Computed values

crystal	symmetry	case	method	result
Co2Ga3	P-3m1	-	DFT-r2SCAN	unit cell dimension a 3.988 angstrom; lattice constant c 4.843 angstrom; ρ_calc 8.139 g/cm³; mean nearest-neighbor separation 2.407 angstrom
tetragonal intermetallic Fe₂Ni₃Cu	P4/mmm, #123	-0.75% biaxial strain in the (110) plane	PBEsol+DMFT	max. long-lived d moment (PM state) 2.079 μ_B; maximum equal-time d-shell moment 2.499 μ_B
Sr2SBr2	R-3m	-	rev-vdW-DF2	average electron effective mass 0.75 mₑ
orthorhombic intermetallic MnIr₃Pd	Imm2, #44	on the lattice of MnCo3Pd	DFT (LDA)	N(E) within ~0.2 eV of E_F 0.885 states/eV per atom